DFT results

formula; space group; system; method; remark; result
SiC; P6₃mc; I_2 stacking fault on (0001); HSE06 on r2SCAN geometries; -; planar fault energy -31.6 mJ/m²
the gas-phase ligand exchange NbF5 + SiCl4 → NbClF4 + SiCl3F; -; -; ωB97M-V//ωB97X-D3(BJ); not checked against measurements; "enthalpy change of the reaction at 298 K -20.5 kJ/mol; Δ_rG(100 °C, 1 bar) -27.7 kJ/mol; Δ_rG(200 °C, 1 bar) -29.5 kJ/mol; Δ_rG(300 °C, 1 bar) -31.3 kJ/mol; Δ_rG(400 °C, 1 bar) -33.1 kJ/mol"
amorphous phase of Si₄O₅N₂; -; one Kr atom, at one cell's bottleneck, in a ring of 6 Si, 1 N and 5 O atoms, centred 1.96 Å from the nearest atom of the undisturbed glass, closest contact Kr to O 2.61 Å; r2SCAN+rVV10; "not checked against measurements; a learned potential made the glass"; "overall permeation barrier along the optimal minimum-energy path (MEP) through the glass, referenced to the isolated gas species 3.03 eV; migration barrier from the lowest-energy site to the highest saddle point on the most favorable path through the glass 3.31 eV; ΔE_ZPE for the barrier to permeation 0.02 eV"
clean C54-TiSi₂(001) surface; -; "MoO2Cl2 adsorbed on a full inhibitor layer of acetic acid (bound by AcOH → C2H3O2* + H*; 3.2 per nm²), 1.57 nm² cell"; optB88-vdW//r2SCAN+rVV10; "not checked against measurements; the slab has a lower form"; molecular adsorption energy (negative if bound) -1.97 eV
gas-phase reaction Se(OtBu)2 + NH3 → Se(NH2)(OtBu) + tBuOH; -; -; CCSD(T)//PBE0-D3(BJ); not checked against measurements; reaction enthalpy ΔH_r at T = 298 K 0.3 kJ/mol
hydroxylated monoclinic HfO2(-111), with 2.3 terminal OH, 2.3 bridging OH and 2.3 H2O per nm²; -; etch step HBr(g) → Br (on 1 Hf) + H (on 1 O) (HBr splitting its H-Br bond, starting over Hf and O), 1.31 nm² cell; r2SCAN+rVV10; "not checked against measurements; no saddle was found"; forward activation energy, relative to the initial state (IS) 0.00 eV
amorphous InGaZnO4 of low density (5.24 g/cm³); -; "In atom (bonded to 6 O; 2.97 Å from the defect) at interstitial H (charge -1; as H on metal; nearest metals Ga at 1.6 Å, Zn at 2.4 Å, Zn at 2.4 Å, Zn at 2.8 Å and In at 3.0 Å)"; r2SCAN; "such values missed their lab check, which had only other elements; a learned potential made the glass; usually not the lowest form at this charge"; "¹¹⁵In NQCC (C_Q) -156 MHz; quadrupolar asymmetry 0.68"
fully H-covered Si(110) (one terminal H per top Si); -; "C atom (in C5H9O2; bonded to 2 C and O) of reacted acetylacetone (enol) (turned into C5H9O2 (with H from the slab, on Si)), coverage 0.80 per nm²"; r2SCAN on r2SCAN+rVV10 geometries; other products may be lower; "Bader charge on C in the ground state 0.30 e; Bader charge of C with the core hole (hole charge included) -0.61 e; adsorbate's uptake of Bader electrons in response to core ionisation (overstates the charge transfer) 0.14"
gas-phase reaction Ta(OEt)5 + H2S → Ta(OEt)4(SH) + EtOH; -; -; PBE0-D3(BJ); -; "size of the imaginary frequency along the reaction coordinate at the transition state 621 1/cm; S···H separation in the TS structure for the bond undergoing scission 1.511 angstrom; Ta···O separation in the TS structure for the bond undergoing scission 2.075 angstrom; d_TS(O-H), forming bond 1.385 angstrom; d_TS(Ta-S), forming bond 2.859 angstrom"
polar o-phase (Pca21) Hf₀.₅Zr₀.₅O₂ (001) layer between two grounded Si-terminated MoSi₂ (001) contacts; -; 8 cation planes thick, ordered alloy, tetragonal MoSi2 strained to fit the film, abrupt single-domain model, polarization counted from cubic fluorite, polarized from bottom to top, with one O vacancy in the outermost layer at the top interface, one per 53 Å², neutral cell; spin-polarized r2SCAN+rVV10 on geometries relaxed without spin; not checked against measurements; vacancy formation energy E_f (O₂ reference at 0 K, no correction) 4.73 eV
methylated a-SiO₂ (SiOCH model) with 2.8 Si-CH₃ and 1.4 OH per nm²; -; tetraisopropoxohafnium adsorbed, 1.45 nm² cell; transition-state theory on optB88-vdW//r2SCAN+rVV10; "not checked against measurements; one patch of a glass that a learned potential made; the slab may have a lower form"; "Arrhenius E_des for intact molecular desorption at 250 °C 1.54 eV; lg(k_des/s⁻¹), molecular desorption, T = 150 °C 3.6; lg(k_des/s⁻¹), molecular desorption, T = 250 °C 7.1; lg(k_des/s⁻¹), molecular desorption, T = 350 °C 9.5; lg(k_des/s⁻¹), molecular desorption, T = 450 °C 11.2"
amorphous HfO2 and amorphous SiO2 between TiN(001) electrodes with 1.7 more O per nm²; -; "interstitial O (2.0 Å into the amorphous SiO2 from the electrode's outer plane; nearest its centre are O at 0.0 Å, Ti at 1.7 Å and Si at 1.8 Å) in a stack"; PBEsol on r2SCAN geometries; "atoms' shifts narrowly missed their lab check; one small model of the interface"; initial-state Si 2p BE with the defect minus that without it, for one atom 3.7 Å from the defect center -0.31 eV
the gas-phase dissociation LuOCl⁺ → LuO + Cl⁺; -; -; ωB97M-V//ωB97X-D3(BJ); not checked against measurements; reaction energy for dissociation at 0 K 8.88 eV
L12 NbRh₃; -; -; r2SCAN; not checked against measurements; "EPC constant λ 0.258; electron–phonon transport coupling parameter 0.256; Allen-Dynes logarithmic average phonon frequency 21.0 meV"
gas-phase dissociation V(NEtMe)4 → V(NEtMe)3 + NEtMe; -; -; PBE0-D3(BJ)//ωB97X-D3(BJ); not checked against measurements; energy required to break the bond at T = 0 K 2.79 eV
amorphous oxide of In and Zn in the atomic ratio 2:1; -; O atom (of those within 4 Å) whose 1s level changes most at interstitial H (charge -1); HSE06 ΔSCF on r2SCAN geometries; "not checked against measurements; a learned potential made the glass; some sites aren't minima in HSE06; most sites probably have a lower form"; 1σ spread of the O 1s core-level binding-energy shift over 8 sites 0.29 eV